Calculated properties

We ran HSE06 on In2SbSe (P4/mmm) (using the In2SbTe cell parameters) and found that its DOS within ~0.2 eV of EF is 0.331 states/eV per atom and its mean magnitude of the group velocity on the Fermi surface is 9.369 10⁵ m/s.

We ran rMS-RPBEl on LaScPS (R3m) and found that its DOS within ~0.2 eV of EF is 0.361 states/eV per atom and its mean magnitude of the group velocity on the Fermi surface is 6.274 10⁵ m/s.

We ran HSE06 on Ti2NiB2 (P4/mbm) (using the Ti2RuB2 cell parameters) and found that its DOS within ~0.2 eV of EF is 0.527 states/eV per atom.

When Hf6NiSb2 (P-62m) is calculated with r2SCAN, the DOS within ~0.2 eV of EF is 0.545 states/eV per atom.

When rock-salt ScSe (+2% equibiaxial strain in (001), other strain components zero) is calculated with MS1, the DOS within ~0.2 eV of EF is 0.632 states/eV per atom, the mean magnitude of the group velocity on the Fermi surface is 6.445 10⁵ m/s, the strain energy per atom is 8.931 meV atom⁻¹ and the half-trace of the in-plane stress tensor (compression negative) is 3.898 GPa.

When LaPd2Al (R-3m) is calculated with mBEEF, the DOS within ~0.2 eV of EF is 0.564 states/eV per atom and the mean magnitude of the group velocity on the Fermi surface is 5.310 10⁵ m/s.

When W2MoSi (P42/mmc) is calculated with LDA+SOC, the DOS within ~0.2 eV of EF is 0.459 states/eV per atom.

When zinc-blende CuO (-1.2% uniaxial strain parallel to [110]) is calculated with MS2, the DOS within ~0.2 eV of EF is 1.146 states/eV per atom and the mean magnitude of the group velocity on the Fermi surface is 2.874 10⁵ m/s.

When Co3Si (Pm-3m) (-0.75% equibiaxial strain in (111)) is calculated with TPSS, the DOS within ~0.2 eV of EF is 1.386 states/eV per atom, the mean magnitude of the group velocity on the Fermi surface is 1.681 10⁵ m/s, the spin polarization near the Fermi level is -65.35 % and the highest spin magnetic moment among all atomic sites is 1.040 μB.

We ran PBEsol on hexagonal Pd2Ge (+3% equibiaxial strain in (0001)) and found that its DOS within ~0.2 eV of EF is 0.247 states/eV per atom, its strain energy per atom is 5.048 meV atom⁻¹ and its half-trace of the in-plane stress tensor (compression negative) is 1.617 GPa.

When YZrSnC (P-3m1) is calculated with WC, the DOS within ~0.2 eV of EF is 0.398 states/eV per atom.

When Cd2Al (P-62m) (using the Ag2Al cell parameters) is calculated with r2SCAN (remark: doubtful), the DOS within ~0.2 eV of EF is 0.416 states/eV per atom.

We ran mBEEF on Ba2AgAu4Bi3 (P-4m2) and found that its DOS within ~0.2 eV of EF is 0.304 states/eV per atom.

When TaAgGe2 (P4/nmm) is calculated with r2SCAN, the DOS within ~0.2 eV of EF is 0.303 states/eV per atom.

When Heusler Co2FeSn (Fm-3m) is calculated with LDA, the DOS within ~0.2 eV of EF is 1.621 states/eV per atom, the mean magnitude of the group velocity on the Fermi surface is 1.703 10⁵ m/s, the spin polarization near the Fermi level is -74.31 % and the highest spin magnetic moment among all atomic sites is 2.629 μB.

We ran LDA on CaRuAs (P-6m2) and found that its DOS within ~0.2 eV of EF is 0.894 states/eV per atom.

When Hf2GeN (P63/mmc) is calculated with LDA, the DOS within ~0.2 eV of EF is 0.344 states/eV per atom.

We ran HSE06 on Zr3PtNi2Zn3 (P-62m) and found that its DOS within ~0.2 eV of EF is 0.520 states/eV per atom.

We ran r2SCAN on Ca2Cu3 (Immm) and found that its DOS within ~0.2 eV of EF is 0.496 states/eV per atom, its polarization-averaged intraband plasma energy is 4.917 eV and its directionally averaged resistivity–mean free path product is 13.26 10⁻¹⁶ Ω m².

We ran AM05 on TaW3Mo4 (Pmmm) (-0.75% equibiaxial strain in (100)) and found that its DOS within ~0.2 eV of EF is 0.516 states/eV per atom.

When TiZrSn2Sb2 (P4mm) is calculated with r2SCAN, the DOS within ~0.2 eV of EF is 0.456 states/eV per atom.

We ran r2SCAN on TiAuB (P-3m1) and found that its DOS within ~0.2 eV of EF is 0.391 states/eV per atom, its polarization-averaged intraband plasma energy is 2.711 eV, its in-plane Drude plasma frequency is 2.769 eV, its ħω_p,c is 2.591 eV, its directionally averaged resistivity–mean free path product is 22.69 10⁻¹⁶ Ω m² and its ab-plane ρ × λ is 21.64 10⁻¹⁶ Ω m².

When YNiAuZn (R3m) (+2.25% equibiaxial strain in (0001)) is calculated with HSE06, the DOS within ~0.2 eV of EF is 0.458 states/eV per atom, the mean magnitude of the group velocity on the Fermi surface is 6.633 10⁵ m/s, the strain energy per atom is 8.520 meV atom⁻¹ and the half-trace of the in-plane stress tensor (compression negative) is 3.267 GPa.

When PdAg3 (Pm-3m) is calculated with r2SCAN+SOC (remark: doubtful), the DOS within ~0.2 eV of EF is 0.250 states/eV per atom.

When Rh5Sb3 (Cmmm) is calculated with rev-vdW-DF2, the DOS within ~0.2 eV of EF is 0.896 states/eV per atom.

When NbWRuC3 (Amm2) is calculated with LDA, the DOS within ~0.2 eV of EF is 0.300 states/eV per atom.

When RuPt3 (Pm-3m) is calculated with r2SCAN, the DOS within ~0.2 eV of EF is 1.450 states/eV per atom, the mean magnitude of the group velocity on the Fermi surface is 3.474 10⁵ m/s, the polarization-averaged intraband plasma energy is 7.654 eV and the directionally averaged resistivity–mean free path product is 4.413 10⁻¹⁶ Ω m².

When WIr (Cmmm) is calculated with HISS+SOC, the DOS within ~0.2 eV of EF is 0.575 states/eV per atom and the mean magnitude of the group velocity on the Fermi surface is 4.254 10⁵ m/s.

We ran MS1 on Pt2Zn2Ge (P-3m1) (remark: doubtful: the cell isn't fully relaxed) and found that its DOS within ~0.2 eV of EF is 0.333 states/eV per atom.

We ran WC on LaMgZn2 (Amm2) and found that its DOS within ~0.2 eV of EF is 0.560 states/eV per atom and its mean magnitude of the group velocity on the Fermi surface is 3.811 10⁵ m/s.

We ran r2SCAN on Nb2ZrC3 (Immm) and found that its DOS within ~0.2 eV of EF is 0.307 states/eV per atom, its polarization-averaged intraband plasma energy is 6.129 eV and its directionally averaged resistivity–mean free path product is 9.962 10⁻¹⁶ Ω m².

We ran MN12-SX on Ir3Li (P4/mmm) (using the Ir3Zn cell parameters) (remark: doubtful) and found that its DOS within ~0.2 eV of EF is 0.537 states/eV per atom.